formula  symmetry  method  result
La2Ni3RuSb4  P-4m2  r²SCAN  nearest neighbours (Ni–Sb) 2.53 Å; nearest neighbours (Ru–Sb) 2.63 Å; nearest neighbours (La–Ni) 3.36 Å
Y2Rh2Al  C2/c  r²SCAN  unscreened plasma energy of free electrons 2.53 eV; least unscreened plasma energy over polarisations 1.82 eV; lowest plasmon 13.37 eV; plasmonic quality −ε1/ε2 at 633 nm 0.04; sunlight absorbed by an opaque piece 43 %; daylight through a 10 nm film 27 %
KNaAs₂O₆  C2/c  r²SCAN  field gradient Vzz (K) 1.20 ×10²¹ V/m²; field gradient's asymmetry (K) 0.49; quadrupole coupling size (K) 1.75 MHz; highest NQR line (K) 0.909 MHz; field gradient Vzz (Na) -1.84 ×10²¹ V/m²; field gradient's asymmetry (Na) 0.20
CaPd₅Si₂  Immm  r²SCAN  unscreened plasma energy of free electrons 4.40 eV; least unscreened plasma energy over polarisations 3.32 eV; lowest plasmon 14.34 eV; plasmonic quality −ε1/ε2 at 633 nm 0.34; sunlight absorbed by an opaque piece 38 %; daylight through a 10 nm film 27 %
ZnAlSb₂  I4̄2d  r2SCAN+rVV10  field gradient Vzz (Zn) 0.70 ×10²¹ V/m²; field gradient's asymmetry (Zn) 0.00; quadrupole coupling size (Zn) 2.07 MHz; highest NQR line (Zn) 0.620 MHz; field gradient Vzz (Al) 0.19 ×10²¹ V/m²; field gradient's asymmetry (Al) 0.00
Ba₂Zn₇F₁₈  P1̄  r²SCAN  gap slope with pressure 36.4 meV/GPa; calculated gap slope with log volume -2.86 eV; calculated least direct gap slope with log volume -2.68 eV; hydrostatic bulk modulus 78.6 GPa
CaIrO3-type sodium magnesium trifluoride  -  r²SCAN  elastic constant (C44) 27.7 GPa; elastic constant (C55) 28.5 GPa; elastic constant (C66) 38.3 GPa
La3MnIn3Ge2  P-62m  r²SCAN  states at the Fermi level per eV per atom of its element (La 5d) 0.54; states at the Fermi level per eV per atom of its element (La 4f) 0.043; states at the Fermi level per eV per atom of its element (Mn 3d) 0.47; states at the Fermi level per eV per atom of its element (In 5s) 0.027; states at the Fermi level per eV per atom of its element (In 5p) 0.13; states at the Fermi level per eV per atom of its element (Ge 4s) 0.010
K₂Fe(HPO₄)(H₂PO₄)F₂  P2₁  r2SCAN+U  nearest neighbours (H–O) 0.99 Å; nearest neighbours (P–O) 1.51 Å; nearest neighbours (H–F) 1.61 Å; nearest neighbours (Fe–F) 1.95 Å; nearest neighbours (K–O) 2.70 Å
Ba₂Rh₂Ga  R3̄m  r2SCAN+rVV10  nearest neighbours (Rh–Ga) 2.57 Å; nearest neighbours (Ba–Rh) 3.06 Å
Mg₂Pt₄ZnSi₃  P4̄m2  r²SCAN  electrons per atom (filled shells, Pt 5d) 9.1; band centre from the Fermi level (filled shells, Pt 5d) -4.63 eV; electrons per atom (filled shells, Zn 3d) 10; band centre from the Fermi level (filled shells, Zn 3d) -7.79 eV; electrons per atom (filled shells, Si 3p) 3.2; band centre from the Fermi level (filled shells, Si 3p) -4.61 eV
SrCa₂CdF₈  Pmmm  HSE06  calculated band gap 7.31 eV
Ag₄SnSb  P4mm  r²SCAN  shear modulus 16.2 GPa; Young's modulus 45.5 GPa; Poisson ratio 0.40; density 8.96 g/cm³; hydrostatic bulk modulus 76.9 GPa; universal anisotropy index 1.7
Ba₂GeAsP  P2₁/m  r2SCAN+rVV10  nearest neighbours (Ge–As) 2.42 Å; nearest neighbours (Ge–P) 2.47 Å; nearest neighbours (Ba–P) 3.20 Å; nearest neighbours (Ba–Ge) 3.31 Å
sodium perchlorate (NaClO₄)  Pnma  r²SCAN  mean Bader basin volume (Na) 9.3 Å³; mean Bader basin volume (Cl) 5.0 Å³; mean Bader basin volume (O) 15.5 Å³
K2Li2PuO4  C2/m  r²SCAN  electron mass (along b) 13 m_e; electron mass (at 10° from c) 42 m_e
Na₃ScPa₂Te₆  C2/m  r2SCAN+rVV10  magnetic moment 0.00 μB/atom
MnFeNiSn  F4̄3m  r²SCAN  site moments (Mn) 3.55 μB
W2CuAl5  P4/mmm  r²SCAN  resistivity times mean free path along worst axis 81.2 ×10⁻¹⁶ Ω m²
Tl3Bi2AsTe6  C2/m  r2SCAN+rVV10  electrons per atom (filled shells, Tl 6s) 1.9; band centre from the valence band top (filled shells, Tl 6s) -5.15 eV; electrons per atom (filled shells, Tl 6p) 1.2; band centre from the valence band top (filled shells, Tl 6p) -4.06 eV; electrons per atom (filled shells, Bi 6s) 2.0; band centre from the valence band top (filled shells, Bi 6s) -10.87 eV
thorium nitride fluoride (ThNF)  R3̄m  r2SCAN shifted to the HSE06 gap  refractive index at 589 nm (across c) 2.32; refractive index at 589 nm (along c) 2.22
PdP4F12  I-43m  r2SCAN+rVV10  distance to the next valence band 0.00 eV
LaAu₂GeSi  I4mm  r²SCAN  reflectance (450 nm) 53 %; reflectance (550 nm) 54 %; reflectance (633 nm) 51 %; reflectance (650 nm) 51 %
CaAg₈Te₆  R3̄  r2SCAN+rVV10  bulk modulus 30 GPa